| Formula | Space group | Method | Result |
|---|---|---|---|
| CuAuSeS3 | P21/m | r²SCAN | hole effective mass mh* at 3° from the (001) normal 0.59 mₑ; hole eff. mass (b direction) 1.7 mₑ; m* of holes at 3° from the a-axis 1.7 mₑ |
| Na2USnTe4 | P2/m | r²SCAN+rVV10 | hole mass parallel to the c-axis 0.23 mₑ; hole eff. mass (b direction) 0.88 mₑ; hole effective mass along a* 1.5 mₑ |
| KAg2PtF8 | P-1 | r²SCAN | hole effective mass mh* at 17° from the (001) normal 4.5 mₑ; mh* (19° from b*) 9.3 mₑ; m* of holes at 12° from the a-axis 32 mₑ |
| Ca2In2O5 | Ima2 | r²SCAN | hole mass parallel to the c-axis 0.42 mₑ; hole eff. mass (b direction) 1.0 mₑ |